Simulation summary

Calculations on F_1 on Ir(110) with GGA-PBEsol (remark: the same calculation in r2SCAN+rVV10 missed its lab check on barriers) yield an E_d (hopping, easiest direction) of 0.205 eV. Calculations on an isolated N adatom on the bare GaAs(110) surface with HSE06//r2SCAN+rVV10 (remark: the same calculation in r2SCAN+rVV10 missed its lab check on barriers; the adatom is metastable, as it's lower once it enters or rearranges the surface; it may sink or react before it hops) yield an E_d (hopping, easiest direction) of 1.369 eV and an adatom migration barrier for hopping in the second most favorable direction of 2.230 eV. Calculations on Re_1 on Rh(111) with RPBE (remark: the same calculation in r2SCAN+rVV10 missed its lab check on barriers) yield an E_d (hopping, easiest direction) of 0.445 eV. Calculations on the Zn adatom on single-layer 1T-ZrS2 with r2SCAN+rVV10 (remark: this method missed its lab check on barriers; a lower route may have been missed; may depend on the cell and k-mesh) yield an E_d (hopping, easiest direction) of 0.254 eV.